First-principles data

DFT-r2SCAN run on CdMnCr4S8 (F-43m) finished: largest site-resolved magnetic moment = 4.14 Bohr magnetons, saturation magnetic polarisation Js = 0.31 T, energy of the lowest non-ferromagnetic order relative to the ferromagnetic state = -2 meV per magnetic atom
r2SCAN+D4 run on Th2PI2 (P-3m1) finished: magnetic moment = 0.00 Bohr magnetons per atom
DFT-r2SCAN run on Y2Co2O7 (Fd-3m) finished: compression modulus = 210 GPa
DFT-r2SCAN run on RuIr7 (Fm-3m) finished: cell volume per atom = 14.1 Å^3/atom
HSE06+D3 run on CdZn4S5 (P3m1) finished: magnetic moment = 0.00 Bohr magnetons per atom
r2SCAN+rVV10 run on Cd5OS4 (I-4), (210)-oriented surface finished: E_surf = 0.63 J/m²
DFT-r2SCAN run on In8W(PF6)7F6 (P-1), (-111)-oriented surface finished: E_surf = 0.07 J/m²
DFT-r2SCAN run on LiNb2S4 (P-3m1) finished: magnetic moment = 0.00 Bohr magnetons per atom